r²SCAN on HSE06 geometries run on 4H-SiC [P63mc], Ni(Si), 4H polytype, charge +1, spin 1/2, on the hexagonal site of Si, about Cs symmetry, nucleus: Ni with 4 C at 1.92 to 1.94 Å, part of the defect and with the most spin (remark: transition-metal guests' couplings missed their lab check; the orbital term is left out, and may be large) finished: axial ⁶¹Ni hyperfine coupling b (A∥ = a + 2b) = -40.9 MHz
optB88-vdW//rev-vdW-DF2 run on Al(C2H5)2F/γ-TiAl(110) (Al-terminated) (remark: the same calculation in rev-vdW-DF2 missed its lab check on binding energies) finished: harmonic free energy of adsorption at 10 Pa (200 °C) = -0.16 eV, harmonic free energy of adsorption at 10 Pa (300 °C) = 0.13 eV, harmonic free energy of adsorption at 10 Pa (400 °C) = 0.42 eV
r2SCAN meta-GGA run on InN, Sn(In) finished: distance from the Sn atom to its nearest neighbour, N (charge +1) = 2.09 Å, displacement of the Sn atom from the lattice site (charge +1) = 0.00 Å
r²SCAN+rVV10 run on non-crystalline GeS2, one Ar atom, in the limiting constriction of one cell, whose centre lies 2.17 Å from the nearest atom of the undistorted network, shortest contact 3.23 Å for Ar···S (remark: not checked against measurements; a learned potential made the glass; the top is approximate, as no saddle converged) finished: barrier to permeation (highest point of the easiest path through the glass, relative to the free gas) = 0.56 eV, barrier to diffusion (highest point of the easiest path through the glass, relative to the lowest site) = 0.65 eV, zero-point correction to the barrier to permeation = 0.01 eV